Crystal & Space group & Theory & Remark & E_f [eV per atom] \\
\hline
Al₃Ag₂CuS₆ & C2, #5 & TM & - & -0.71 \\
Mg₂Si₂P₃Sb & C2, #5 & r²SCAN+rVV10 & doubtful: it includes the strain energy of another functional's geometry & -0.38 \\
Pd₂GaMg & Fm3̄m, #225 & rVV10 & - & -0.66 \\
TaMoN2 & P-6 & LDA & - & -1.13 \\